## orthorhombic SrScAgSeTe2 [Cmcm], (010) face, 14.1 Å thin film
DFT (PBEsol) results
CBM depth below vacuum: 2.38 eV